With MS-PBEl, we obtain for intermetallic Co₂Cu₂Ni [C2/m, #12] a D(E) averaged from about 0.4 eV below to about 0.4 eV above EF of 0.769 states/eV per atom, an electron spin polarization in an energy window around EF of -60.16 % and a largest local spin magnetic moment μ_spin of 1.900 Bohr magnetons.
Calculations on intermetallic NiCu₄ [I4/mmm, #139] with PBEsol yield a D(E) averaged from about 0.4 eV below to about 0.4 eV above EF of 0.636 states/eV per atom.
Calculations on the scandium bismuth carbide Sc₃BiC [R-3m, #166] with r²SCAN yield a D(E) averaged from about 0.4 eV below to about 0.4 eV above EF of 0.654 states/eV per atom.
Calculations on Mo2RhPt [P4/mmm] with r²SCAN yield a D(E) averaged from about 0.4 eV below to about 0.4 eV above EF of 0.684 states/eV per atom.
Calculations on MgLa₂FeSe₅S [P1, #1] with PBEsol yield a D(E) averaged from about 0.4 eV below to about 0.4 eV above EF of 0.503 states/eV per atom, an electron spin polarization in an energy window around EF of -58.99 %, a largest local spin magnetic moment μ_spin of 1.322 Bohr magnetons and an excess enthalpy over a mechanical mixture of R-3 MgLa₂FeS₆ and R-3 MgLa₂FeSe₆ of -0.272 meV/atom.
Calculations on Nb7C3N4 [P-6m2] with r²SCAN yield a D(E) averaged from about 0.4 eV below to about 0.4 eV above EF of 0.443 states/eV per atom.
Calculations on a neutral copper antisite on the silver site in intermetallic CaAgCu₄ [F-43m, #216] (supercell of 24 atoms) with r2SCAN+SOC yield a D(E) averaged from about 0.4 eV below to about 0.4 eV above EF of 0.397 states/eV per atom.
With r²SCAN, we obtain for ZrPS [C2/m, #12] a D(E) averaged from about 0.4 eV below to about 0.4 eV above EF of 0.164 states/eV per atom.